{"formula": "a free-standing (-111) film of 6 cation layers cut from monoclinic (P21/c) ZrO2", "case": "bare, doped with 1 Sn for Zr per 44 Å² cell, dopants in the outermost cation layer", "xc": "r2SCAN+rVV10", "remark": "this method missed its lab check", "segregation energy from the film's middle (negative if favorable) [eV per Sn]": -0.308}
{"formula": "HfSSe (S-Hf-Se from the bottom) on HfSe2 bilayer in AbC BcA stacking", "case": "stacking order: bottom → top, anions: uppercase, in-plane lattices: strained to match", "xc": "rev-vdW-DF2", "remark": "not checked against measurements", "electrostatic potential step Δφ across the slab (vacuum above minus below) [mV]": -63.1, "interlayer shear mode (SM) frequency for rigid layers [cm⁻¹]": 8.9, "interlayer breathing mode of rigid layers [cm⁻¹]": 27.2}